DFT results

BiLiS2 [P4/nmm] was studied in r2SCAN+rVV10, where its mass density equals 5.12 g/cm3, its energy above the lowest-energy combination of other phases equals 79 meV per atom and its cohesive energy per atom equals 3.37 eV per atom.
Within r2SCAN+rVV10, LiSrAlP2 [P3m1] is found to have a mass density of 2.94 g/cm3 and a cohesive energy per atom of 3.90 eV per atom.